According to DFT-HSE06, a neutral Pb-on-Sn antisite (Pb<sub>Sn</sub>) (site 3 of 3) in Pb<sub>4</sub>Sn<sub>3</sub>S<sub>5</sub>Se<sub>2</sub> (space group Cm) (42-atom cell, from the pure elements) has a defect formation enthalpy ΔH<sub>f</sub> of -0.44 eV.

At the MACE-MPA-0 (machine-learned potential) level, a neutral Sb-on-Bi antisite (Sb<sub>Bi</sub>) in Sr<sub>3</sub>Pd<sub>6</sub>Bi<sub>2</sub>Sb (space group P-3m1) (36-atom cell, from the pure elements) shows a defect formation enthalpy ΔH<sub>f</sub> of -0.32 eV.

According to DFT-PBEsol, a neutral Ti vacancy (next to 4 C and 2 N) in Ti5CN4 (space group I4/mmm) (50-atom cell, from the pure elements) has a defect formation enthalpy ΔH<sub>f</sub> of 6.09 eV.

At the PET-OMat-S (machine-learned potential) level, a neutral vacancy on the Lu sublattice (V<sub>Lu</sub>) (8-fold site) in Lu<sub>5</sub>Si<sub>3</sub> (space group P6<sub>3</sub>/mcm) (32-atom cell, Lu-rich) shows a defect formation enthalpy ΔH<sub>f</sub> of 2.06 eV.